Computed values

| Compound | Space group | System | Method | Remark | Result |
|---|---|---|---|---|---|
| β-MgMoO4 | C2/m | Zn substituting for Mg (site 2 of 2), 1 in 4 | SCAN | - | onset of strong absorption (10 per μm) 4.252 eV; reflectance at 589 nm 13.17 %; refractive index at 589 nm 2.139; extinction coefficient at 589 nm 0.000; refractive index at 193 nm 2.099; extinction coefficient at 193 nm 0.840 |
| ullmannite-type IrBiSe | - | - | DFT-LDA | - | onset of strong absorption (10 per μm) 1.208 eV; reflectance at 589 nm 51.38 %; refractive index at 589 nm 4.484; extinction coefficient at 589 nm 2.611; refractive index at 193 nm 1.462; extinction coefficient at 193 nm 2.296 |
| Se8Te3O | #5 | - | rev-vdW-DF2 | doubtful | onset of strong absorption (10 per μm) 1.044 eV |
| HfZr3O8 | #6 | - | HSE | - | onset of strong absorption (10 per μm) 6.003 eV; reflectance at 589 nm 15.59 %; refractive index at 589 nm 2.305; extinction coefficient at 589 nm 0.000; refractive index at 193 nm 3.200; extinction coefficient at 193 nm 0.353 |
| BaRa2Al3Si3H3 | R3 | - | r²SCAN | - | onset of strong absorption (10 per μm) 1.532 eV; reflectance at 589 nm 42.83 %; refractive index at 589 nm 4.427; extinction coefficient at 589 nm 1.234; refractive index at 193 nm 0.920; extinction coefficient at 193 nm 1.718 |
| CdMgZn3O5 | #1 | - | r²SCAN | - | onset of strong absorption (10 per μm) 2.966 eV; reflectance at 589 nm 12.34 %; refractive index at 589 nm 2.023; extinction coefficient at 589 nm 0.303; refractive index at 193 nm 1.950; extinction coefficient at 193 nm 0.470 |
| Ca6SbP5 | P31m | - | HSE | - | onset of strong absorption (10 per μm) 2.398 eV; reflectance at 589 nm 29.89 %; refractive index at 193 nm 1.372; extinction coefficient at 193 nm 1.922 |
| In4Hf3O12 | #1 | - | r2SCAN+rVV10 | - | onset of strong absorption (10 per μm) 4.550 eV; reflectance at 589 nm 12.95 %; refractive index at 589 nm 2.124; extinction coefficient at 589 nm 0.000; refractive index at 193 nm 2.451; extinction coefficient at 193 nm 0.799 |
| BaSrSn3O8 | #8 | - | r²SCAN | - | onset of strong absorption (10 per μm) 4.476 eV; reflectance at 589 nm 9.951 %; refractive index at 589 nm 1.922; extinction coefficient at 589 nm 0.000; refractive index at 193 nm 2.189; extinction coefficient at 193 nm 0.397 |
| SrTeV2O8 | #12 | - | SCAN0 | - | onset of strong absorption (10 per μm) 3.773 eV; reflectance at 589 nm 13.56 %; refractive index at 589 nm 2.166; extinction coefficient at 589 nm 0.000; refractive index at 193 nm 2.265; extinction coefficient at 193 nm 0.967 |
| MoWS2Se2 | #10 | - | TASK | - | onset of strong absorption (10 per μm) 2.019 eV; reflectance at 589 nm 37.49 %; refractive index at 589 nm 4.051; extinction coefficient at 589 nm 0.638; refractive index at 193 nm 2.146; extinction coefficient at 193 nm 2.448 |
| CdAl4P4S | #8 | - | MS0 | - | onset of strong absorption (10 per μm) 3.868 eV; reflectance at 589 nm 21.89 %; refractive index at 589 nm 2.759; extinction coefficient at 589 nm 0.000; refractive index at 193 nm 2.086; extinction coefficient at 193 nm 2.648 |
| Lu4Zr3TiO14 | #166 | - | GGA-PBEsol | - | onset of strong absorption (10 per μm) 3.537 eV; reflectance at 589 nm 16.57 %; refractive index at 589 nm 2.373; extinction coefficient at 589 nm 0.000; refractive index at 193 nm 2.725; extinction coefficient at 193 nm 1.025 |
| Zn2CdS2Se | #36 | - | GGA-PBEsol | - | onset of strong absorption (10 per μm) 3.189 eV; reflectance at 589 nm 22.60 %; refractive index at 589 nm 2.789; extinction coefficient at 589 nm 0.236; refractive index at 193 nm 2.362; extinction coefficient at 193 nm 2.049 |
| FrLi3S2 | P-3m1 | - | PBE0 | - | onset of strong absorption (10 per μm) 4.963 eV; reflectance at 589 nm 6.909 %; refractive index at 589 nm 1.713; extinction coefficient at 589 nm 0.000; refractive index at 193 nm 1.858; extinction coefficient at 193 nm 1.328 |
| ScInCr2O8 | #164 | - | HSE | - | onset of strong absorption (10 per μm) 3.275 eV; reflectance at 589 nm 13.46 %; refractive index at 589 nm 2.159; extinction coefficient at 589 nm 0.000; refractive index at 193 nm 2.124; extinction coefficient at 193 nm 1.226 |
| Ba2MgH6 | P-3m1 | - | DFT-LDA | - | onset of strong absorption (10 per μm) 3.401 eV; reflectance at 589 nm 18.61 %; refractive index at 589 nm 2.517; extinction coefficient at 589 nm 0.000; refractive index at 193 nm 1.693; extinction coefficient at 193 nm 1.618 |
| ZnCdSn2O6 | #155 | - | HSE | - | onset of strong absorption (10 per μm) 4.428 eV; reflectance at 589 nm 10.53 %; refractive index at 589 nm 1.960; extinction coefficient at 589 nm 0.000; refractive index at 193 nm 2.138; extinction coefficient at 193 nm 0.341 |
| La3AgO6 | #10 | - | HSE | - | onset of strong absorption (10 per μm) 3.127 eV; reflectance at 589 nm 16.42 %; refractive index at 589 nm 2.362; extinction coefficient at 589 nm 0.000; refractive index at 193 nm 2.310; extinction coefficient at 193 nm 0.332 |
| Be4SO3 | #74 | - | r²SCAN | - | onset of strong absorption (10 per μm) 6.971 eV; reflectance at 589 nm 9.920 %; refractive index at 589 nm 1.919; extinction coefficient at 589 nm 0.000; refractive index at 193 nm 2.353; extinction coefficient at 193 nm 0.047 |
| Zn4As7P | #1 | - | r²SCAN | - | onset of strong absorption (10 per μm) 1.951 eV; reflectance at 589 nm 37.71 %; refractive index at 589 nm 4.063; extinction coefficient at 589 nm 0.675; refractive index at 193 nm 1.616; extinction coefficient at 193 nm 2.498 |
| AlBiTaNbO8 | P2 | - | r2SCANh | - | onset of strong absorption (10 per μm) 4.006 eV; reflectance at 589 nm 16.05 %; refractive index at 589 nm 2.337; extinction coefficient at 589 nm 0.000; refractive index at 193 nm 2.521; extinction coefficient at 193 nm 1.170 |
| In2Ga3BAs6 | #6 | - | HSE | - | onset of strong absorption (10 per μm) 2.273 eV; reflectance at 589 nm 34.81 %; refractive index at 589 nm 3.850; extinction coefficient at 589 nm 0.318; refractive index at 193 nm 1.644; extinction coefficient at 193 nm 2.800 |
| YGa2AlN4 | #25 | - | HSE | - | onset of strong absorption (10 per μm) 4.220 eV; reflectance at 589 nm 15.86 %; refractive index at 589 nm 2.324; extinction coefficient at 589 nm 0.000; refractive index at 193 nm 2.845; extinction coefficient at 193 nm 1.046 |